Na on C's site in 4H-SiC (P63mc) (4H polytype, hexagonal (h) C site, charge +3, Na relaxed off the site, like an interstitial beside a vacancy, no free-carrier scattering, 1e20 defects/cm³) was studied in PBEsol (partly with r2SCAN force constants) + T-matrix and Boltzmann transport (remark: the same calculation in r2SCAN missed its lab check on dopants that give free carriers; from a small supercell, whose images affect the defect strongly; rough, as a distortion around the defect is nearly unstable), where its mean phonon-defect scattering rate from the mass change alone (2 THz) equals 0.013 ns⁻¹, its mean phonon-defect scattering rate from the mass change alone (3 THz) equals 0.067 ns⁻¹, its mean phonon-defect scattering rate from the mass change alone (4 THz) equals 0.23 ns⁻¹, its mean phonon-defect scattering rate from the mass change alone (6 THz) equals 1.5 ns⁻¹, its mean phonon-defect scattering rate from the mass change alone (8 THz) equals 9.0 ns⁻¹ and its mean phonon-defect scattering rate from the mass change alone (12 THz) equals 5.5 ns⁻¹.
Au on In's site in zinc-blende InP (F-43m) (neutral, 2 unpaired electrons, 1e20 defects/cm³) was studied in HSE06 (partly with r2SCAN force constants) + T-matrix and Boltzmann transport (remark: the same calculation in r2SCAN missed its lab check; leaves out scattering by the defect's spin or reorientation; from a small supercell, whose images affect the defect strongly), where its mean phonon-defect scattering rate from the mass change alone (0.5 THz) equals 0.026 ns⁻¹, its mean phonon-defect scattering rate from the mass change alone (1 THz) equals 0.75 ns⁻¹, its mean phonon-defect scattering rate from the mass change alone (1.5 THz) equals 17 ns⁻¹, its mean phonon-defect scattering rate from the mass change alone (2 THz) equals 29 ns⁻¹ and its mean phonon-defect scattering rate from the mass change alone (3 THz) equals 14 ns⁻¹.
Within r2SCAN + T-matrix and Boltzmann transport, Ag on Mg's site in MgO (Fm-3m) (charge -1, no free-carrier scattering, 1e20 defects/cm³) (remark: this method missed its lab check on dopants that give free carriers) is found to have a mean phonon-defect scattering rate from the mass change alone (2 THz) of 1.6 ns⁻¹, a mean phonon-defect scattering rate from the mass change alone (3 THz) of 18 ns⁻¹, a mean phonon-defect scattering rate from the mass change alone (4 THz) of 240 ns⁻¹, a mean phonon-defect scattering rate from the mass change alone (6 THz) of 81 ns⁻¹, a mean phonon-defect scattering rate from the mass change alone (8 THz) of 30 ns⁻¹ and a mean phonon-defect scattering rate from the mass change alone (12 THz) of 21 ns⁻¹.
The Mo(Al) defect in corundum (Al₂O₃) (N_defect = 1e20 cm^-3, charge state +3, free-carrier scattering omitted) was studied in PBEsol (partly with r2SCAN force constants) + T-matrix and Boltzmann transport (remark: the same calculation in r2SCAN missed its lab check on dopants that give free carriers), where its mean phonon-defect scattering rate from the mass change alone (2 THz) equals 0.68 ns⁻¹, its mean phonon-defect scattering rate from the mass change alone (3 THz) equals 5.4 ns⁻¹, its mean phonon-defect scattering rate from the mass change alone (4 THz) equals 38 ns⁻¹, its mean phonon-defect scattering rate from the mass change alone (6 THz) equals 160 ns⁻¹, its mean phonon-defect scattering rate from the mass change alone (8 THz) equals 75 ns⁻¹ and its mean phonon-defect scattering rate from the mass change alone (12 THz) equals 38 ns⁻¹.
Within r2SCAN + T-matrix and Boltzmann transport, the Mg(Ga) defect in rhombohedral ZnInGaO₄ (R3m, no. 160) (ordered host, 1×10²⁰ defects per cm³ in charge state -1, excluding free-carrier scattering) (remark: this method missed its lab check on dopants that give free carriers; the real, disordered material conducts heat much less well) is found to have a mean phonon-defect scattering rate from the mass change alone (0.5 THz) of 0.0024 ns⁻¹, a mean phonon-defect scattering rate from the mass change alone (1 THz) of 0.036 ns⁻¹, a mean phonon-defect scattering rate from the mass change alone (1.5 THz) of 0.18 ns⁻¹, a mean phonon-defect scattering rate from the mass change alone (2 THz) of 0.51 ns⁻¹, a mean phonon-defect scattering rate from the mass change alone (3 THz) of 0.91 ns⁻¹ and a mean phonon-defect scattering rate from the mass change alone (4 THz) of 3.0 ns⁻¹.
K on Ga's site in wurtzite GaN (P63mc) (charge -2, no free-carrier scattering, 1e20 defects/cm³) was studied in r2SCAN + T-matrix and Boltzmann transport (remark: this method missed its lab check on dopants that give free carriers), where its mean phonon-defect scattering rate from the mass change alone (1 THz) equals 0.0085 ns⁻¹, its mean phonon-defect scattering rate from the mass change alone (1.5 THz) equals 0.043 ns⁻¹, its mean phonon-defect scattering rate from the mass change alone (2 THz) equals 0.14 ns⁻¹, its mean phonon-defect scattering rate from the mass change alone (3 THz) equals 0.73 ns⁻¹, its mean phonon-defect scattering rate from the mass change alone (4 THz) equals 3.0 ns⁻¹ and its mean phonon-defect scattering rate from the mass change alone (6 THz) equals 24 ns⁻¹.
Within HSE06 (partly with r2SCAN force constants) + T-matrix and Boltzmann transport, B on Zn's site in wurtzite ZnO (P63mc) (charge +1, no free-carrier scattering, 1e20 defects/cm³) (remark: the same calculation in r2SCAN missed its lab check on dopants that give free carriers; the longest shear waves are probably too slow) is found to have a mean phonon-defect scattering rate from the mass change alone (0.5 THz) of 0.0074 ns⁻¹ and a mean phonon-defect scattering rate from the mass change alone (1 THz) of 0.10 ns⁻¹.
Within r2SCAN + T-matrix and Boltzmann transport, the As(Ga) defect in alpha-Ga₂O₃ (N_defect = 1e20 cm^-3, charge state +2, free-carrier scattering omitted) (remark: this method missed its lab check on dopants that give free carriers) is found to have a mean phonon-defect scattering rate from the mass change alone (1.5 THz) of 0.0014 ns⁻¹, a mean phonon-defect scattering rate from the mass change alone (2 THz) of 0.0051 ns⁻¹, a mean phonon-defect scattering rate from the mass change alone (3 THz) of 0.040 ns⁻¹, a mean phonon-defect scattering rate from the mass change alone (4 THz) of 0.30 ns⁻¹, a mean phonon-defect scattering rate from the mass change alone (6 THz) of 0.51 ns⁻¹ and a mean phonon-defect scattering rate from the mass change alone (8 THz) of 0.67 ns⁻¹.
Within PBEsol (partly with r2SCAN force constants) + T-matrix and Boltzmann transport, Mn on Al's site in wurtzite AlN (P63mc) (charge -1, 5 unpaired electrons, no free-carrier scattering, 1e20 defects/cm³) (remark: the same calculation in r2SCAN missed its lab check on dopants that give free carriers; leaves out scattering by the defect's spin or reorientation) is found to have a mean phonon-defect scattering rate from the mass change alone (2 THz) of 0.16 ns⁻¹, a mean phonon-defect scattering rate from the mass change alone (3 THz) of 0.99 ns⁻¹, a mean phonon-defect scattering rate from the mass change alone (4 THz) of 4.3 ns⁻¹, a mean phonon-defect scattering rate from the mass change alone (6 THz) of 64 ns⁻¹, a mean phonon-defect scattering rate from the mass change alone (8 THz) of 46 ns⁻¹ and a mean phonon-defect scattering rate from the mass change alone (12 THz) of 36 ns⁻¹.
Within PBEsol (partly with r2SCAN force constants) + T-matrix and Boltzmann transport, Au on Si's site in diamond cubic Si (Fd-3m) (charge +1, no free-carrier scattering, 1e20 defects/cm³) (remark: the same calculation in r2SCAN missed its lab check on dopants that give free carriers; rough, as its electronic state depends on the k-points; the force constants are rough; sensitive to a small gap between the defect's levels) is found to have a mean phonon-defect scattering rate from the mass change alone (1 THz) of 1.7 ns⁻¹, a mean phonon-defect scattering rate from the mass change alone (1.5 THz) of 19 ns⁻¹, a mean phonon-defect scattering rate from the mass change alone (2 THz) of 370 ns⁻¹, a mean phonon-defect scattering rate from the mass change alone (3 THz) of 75 ns⁻¹, a mean phonon-defect scattering rate from the mass change alone (4 THz) of 50 ns⁻¹ and a mean phonon-defect scattering rate from the mass change alone (6 THz) of 60 ns⁻¹.
The In(C) defect in cubic diamond (C) (defect charge +1, spin moment 2 μ_B, concentration 1·10²⁰ cm⁻³, neglecting scattering by free electrons and holes) was studied in HSE06 (partly with r2SCAN force constants) + T-matrix and Boltzmann transport (remark: the same calculation in r2SCAN missed its lab check on dopants that give free carriers; leaves out scattering by the defect's spin or reorientation; rough, as its spin state depends on the k-points), where its mean phonon-defect scattering rate from the mass change alone (4 THz) equals 5.2 ns⁻¹, its mean phonon-defect scattering rate from the mass change alone (6 THz) equals 81 ns⁻¹, its mean phonon-defect scattering rate from the mass change alone (8 THz) equals 940 ns⁻¹, its mean phonon-defect scattering rate from the mass change alone (12 THz) equals 120 ns⁻¹, its mean phonon-defect scattering rate from the mass change alone (16 THz) equals 62 ns⁻¹ and its mean phonon-defect scattering rate from the mass change alone (24 THz) equals 75 ns⁻¹.
Within r2SCAN + T-matrix and Boltzmann transport, the Ru(Ge) defect in diamond-cubic Ge (Fd3̄m, no. 227) (neutral charge state, defect density 1×10²⁰ cm⁻³) (remark: this method missed its lab check) is found to have a mean phonon-defect scattering rate from the mass change alone (0.5 THz) of 0.0017 ns⁻¹, a mean phonon-defect scattering rate from the mass change alone (1 THz) of 0.033 ns⁻¹, a mean phonon-defect scattering rate from the mass change alone (1.5 THz) of 0.26 ns⁻¹, a mean phonon-defect scattering rate from the mass change alone (2 THz) of 2.6 ns⁻¹, a mean phonon-defect scattering rate from the mass change alone (3 THz) of 3.8 ns⁻¹ and a mean phonon-defect scattering rate from the mass change alone (4 THz) of 1.4 ns⁻¹.